DFT results

Ir1 Re1 Si2(10-1) surface in No. 4
functional: r²SCAN
work function: 5.21 eV

Ca2 Hf7 O16(2-1-11) surface in No. 162
functional: r²SCAN
surface energy: 0.87 J/m2

Al2 La1 O6 Y1 in No. 57
functional: r²SCAN
density: 5.93 g/cm³
energy above competing phases: 24 meV/atom
cohesive energy: 6.83 eV/atom

beryllium fluoride (BeF2) in No. 166
functional: r2SCAN+rVV10
calculated band gap: 9.01 eV

Cu1 Mg11 Ni12 O24 in No. 12
functional: r2SCAN+U
calculated band gap: 0.86 eV

Nb10Co2Pt3 in Pmn21
functional: r²SCAN
formation energy: -0.36 eV/atom

Al1 Fe1 Ga2 Ir2(001) surface in No. 129
functional: r²SCAN
remark: on (001), next to Ga
energy of H2's fragments side by side in r2SCAN: -0.87 eV

B32 K1 Na3 P36 in No. 115
functional: a learned potential, on slabs that it relaxed and DFT didn't
mean surface energy of the equilibrium shape, from slabs that a learned potential relaxed and DFT didn't: 1.01 J/m²
share of the equilibrium shape on its main form of face, from slabs that a learned potential relaxed and DFT didn't: 66 %
flatness of the equilibrium shape, from slabs that a learned potential relaxed and DFT didn't: 3.68
elongation of the equilibrium shape, from slabs that a learned potential relaxed and DFT didn't: 1
sphericity of the equilibrium shape, from slabs that a learned potential relaxed and DFT didn't: 0.69

C1 N2 Ta6(20-21) surface in No. 149
functional: GGA-PBEsol
surface energy: 3.28 J/m2

CaUO4 in R-3m
functional: r²SCAN
bulk modulus: 154 GPa

GaAsO4 in P2/c
functional: r2SCAN+rVV10
shear modulus: 125 GPa
Young's modulus: 320 GPa

Ir2 Zn1 Zr1(001) surface in No. 63
functional: the study of adsorption in the RPA (on RPBE's orbitals and structures)
energy of CO on one atom less that at its best other site, in the RPA: -0.18 eV